Simulation summary

When rock-salt SrTe (space group Fm-3m) is calculated with PET-OMAD-S (machine-learned potential), the shear modulus (Hill average) is 20.38 GPa, the Young's modulus (Hill average) is 50.55 GPa, the elastic constant C11 is 80.72 GPa, the elastic constant C12 is 8.35 GPa, the elastic constant C44 is 13.60 GPa and the Poisson's ratio (Hill average) is 0.240. As measured, BaS (Fm-3m) has a band gap of 3.78 eV (rock salt, indirect). We ran RPBE on NaCl-type barium sulphide and found that its computed band gap is 2.38 eV.